compound  space group  system  theory  remark  result
Ni<sub>2</sub>Cu  No. 164  -  LDA  -  orbital magnetic moment μ<sub>L</sub> of the most magnetic species 0.037 μB
FeCuGa<sub>2</sub>  No. 123  uniaxial [001] strain of +2.4%  PBEsol  -  orbital magnetic moment μ<sub>L</sub> of the most magnetic species 0.076 μB; strain energy per atom 1.440 meV/atom; σ (uniaxial, tension positive) 1.688 GPa
Pt2RhCo4Ni  P4/mmm  -  rVV10  -  orbital magnetic moment μ<sub>L</sub> of the most magnetic species 0.104 μB; ν<sub>VRH</sub> 0.291; v<sub>L</sub> (polycrystal) 5.183 km/s; transverse acoustic velocity v<sub>T</sub> in polycrystalline form 2.814 km/s; Debye temperature derived from elastic moduli 397.4 K
Fe<sub>2</sub>PdB<sub>2</sub>  No. 127  -  r2SCAN  doubtful  orbital magnetic moment μ<sub>L</sub> of the most magnetic species 0.047 μB
MnFe<sub>2</sub>PtNi<sub>4</sub>  No. 123  -  LDA  -  orbital magnetic moment μ<sub>L</sub> of the most magnetic species 0.015 μB; ν<sub>VRH</sub> 0.286; v<sub>L</sub> (polycrystal) 5.613 km/s; transverse acoustic velocity v<sub>T</sub> in polycrystalline form 3.075 km/s; Debye temperature derived from elastic moduli 459.3 K
TiCrIrZn  F-43m  -3% uniaxial strain along [001], other dimensions held  WC  -  orbital magnetic moment μ<sub>L</sub> of the most magnetic species 0.043 μB
Co2Ag3Al3  P4/mmm  at 7.5 GPa  r2SCAN+rVV10  doubtful  orbital magnetic moment μ<sub>L</sub> of the most magnetic species 0.034 μB
MoMnFeZn  No. 216  -  LDA  -  orbital magnetic moment μ<sub>L</sub> of the most magnetic species 0.020 μB
full-Heusler Co<sub>2</sub>FeAl  -  -  PBEsol  -  orbital magnetic moment μ<sub>L</sub> of the most magnetic species 0.050 μB
MnCoFe<sub>2</sub>  No. 123  uniaxial [001] strain of +1.5%  LDA  -  orbital magnetic moment μ<sub>L</sub> of the most magnetic species 0.057 μB; strain energy per atom 0.573 meV/atom; σ (uniaxial, tension positive) 1.499 GPa
MnRhCoSi  F-43m  -2% biaxial strain in the (001) plane  PBEsol  -  orbital magnetic moment μ<sub>L</sub> of the most magnetic species 0.020 μB; strain energy per atom 8.528 meV/atom; mean biaxial stress (tension positive) -5.461 GPa
CoPd<sub>2</sub>  No. 71  -  LDA  -  orbital magnetic moment μ<sub>L</sub> of the most magnetic species 0.101 μB
WRuCoAl  No. 47  -  r2SCAN  -  orbital magnetic moment μ<sub>L</sub> of the most magnetic species 0.111 μB; ν<sub>VRH</sub> 0.292; v<sub>L</sub> (polycrystal) 5.958 km/s; transverse acoustic velocity v<sub>T</sub> in polycrystalline form 3.228 km/s; Debye temperature derived from elastic moduli 449.6 K
Mn4Co3Fe  P4/mmm  -  LDA  -  orbital magnetic moment μ<sub>L</sub> of the most magnetic species 0.017 μB; ν<sub>VRH</sub> 0.317; v<sub>L</sub> (polycrystal) 6.660 km/s; transverse acoustic velocity v<sub>T</sub> in polycrystalline form 3.447 km/s; Debye temperature derived from elastic moduli 523.3 K
VMnCoPt  No. 47  -  LDA  -  orbital magnetic moment μ<sub>L</sub> of the most magnetic species 0.024 μB
FeNiAg<sub>2</sub>  No. 99  fixed FeNiCu<sub>2</sub> cell  optPBE-vdW  -  orbital magnetic moment μ<sub>L</sub> of the most magnetic species 0.055 μB
Mn<sub>2</sub>FeCo  No. 44  -  PBEsol  -  orbital magnetic moment μ<sub>L</sub> of the most magnetic species 0.044 μB; polycrystalline shear modulus in the Voigt-Reuss-Hill approximation 104.6 GPa; modulus of elasticity (Hill average) 272.9 GPa; ν<sub>VRH</sub> 0.305; v<sub>L</sub> (polycrystal) 6.550 km/s; transverse acoustic velocity v<sub>T</sub> in polycrystalline form 3.471 km/s
full-Heusler Co<sub>2</sub>FeSi  -  uniaxial [111] strain of +3%  PBEsol  -  orbital magnetic moment μ<sub>L</sub> of the most magnetic species 0.071 μB; strain energy per atom 9.577 meV/atom; σ (uniaxial, tension positive) 9.290 GPa
CoPd<sub>2</sub>Zn  No. 99  -  PBEsol  -  orbital magnetic moment μ<sub>L</sub> of the most magnetic species 0.086 μB
CoPt<sub>3</sub>  No. 65  -  LDA  -  orbital magnetic moment μ<sub>L</sub> of the most magnetic species 0.064 μB; ν<sub>VRH</sub> 0.324; v<sub>L</sub> (polycrystal) 4.784 km/s; transverse acoustic velocity v<sub>T</sub> in polycrystalline form 2.442 km/s; Debye temperature derived from elastic moduli 339.4 K
MnAgGa<sub>2</sub>  No. 123  -  WC  -  orbital magnetic moment μ<sub>L</sub> of the most magnetic species 0.026 μB
BaYMn<sub>4</sub>P<sub>4</sub>  No. 123  at p = 4.5 GPa  r2SCAN  doubtful  orbital magnetic moment μ<sub>L</sub> of the most magnetic species 0.023 μB
Mn5Ga2Al  I4/mmm  -  rVV10  not the ground state  orbital magnetic moment μ<sub>L</sub> of the most magnetic species 0.034 μB; ν<sub>VRH</sub> 0.309; v<sub>L</sub> (polycrystal) 5.828 km/s; transverse acoustic velocity v<sub>T</sub> in polycrystalline form 3.066 km/s; Debye temperature derived from elastic moduli 435.9 K
TiMnFePt  No. 216  biaxially strained by +2.25% in the (001) plane, cell otherwise fixed  rVV10  -  orbital magnetic moment μ<sub>L</sub> of the most magnetic species 0.038 μB; strain energy per atom 15.23 meV/atom; mean biaxial stress (tension positive) 7.270 GPa
MoMnIrGe  No. 216  uniaxial [001] strain of +2%, laterally clamped  PBEsol  doubtful  orbital magnetic moment μ<sub>L</sub> of the most magnetic species 0.056 μB; strain energy per atom 5.469 meV/atom; σ (uniaxial, tension positive) 6.451 GPa
Sc<sub>2</sub>MnFeIr<sub>2</sub>Al<sub>2</sub>  No. 115  -  rVV10  -  orbital magnetic moment μ<sub>L</sub> of the most magnetic species 0.087 μB; ν<sub>VRH</sub> 0.276; v<sub>L</sub> (polycrystal) 5.286 km/s; transverse acoustic velocity v<sub>T</sub> in polycrystalline form 2.939 km/s; Debye temperature derived from elastic moduli 394.6 K
Pd6NiBi  P4/mmm  +1% uniaxial strain along [001]  r2SCAN  doubtful  orbital magnetic moment μ<sub>L</sub> of the most magnetic species 0.062 μB; strain energy per atom 0.285 meV/atom; σ (uniaxial, tension positive) 0.573 GPa
L12 CrPt<sub>3</sub>  -  -  PBEsol  -  orbital magnetic moment μ<sub>L</sub> of the most magnetic species 0.140 μB
MoRuCoAl  No. 47  fixed TaRuCoAl cell  PBEsol  -  orbital magnetic moment μ<sub>L</sub> of the most magnetic species 0.064 μB
MnPtGa<sub>2</sub>  No. 123  -  WC  not the ground state  orbital magnetic moment μ<sub>L</sub> of the most magnetic species 0.038 μB
Mn<sub>3</sub>SnGe<sub>2</sub>  No. 191  -  LDA  -  orbital magnetic moment μ<sub>L</sub> of the most magnetic species 0.029 μB; ν<sub>VRH</sub> 0.247; v<sub>L</sub> (polycrystal) 5.888 km/s; transverse acoustic velocity v<sub>T</sub> in polycrystalline form 3.413 km/s; Debye temperature derived from elastic moduli 458.7 K
Mn<sub>2</sub>CuGa  No. 123  -  PBEsol  -  orbital magnetic moment μ<sub>L</sub> of the most magnetic species 0.011 μB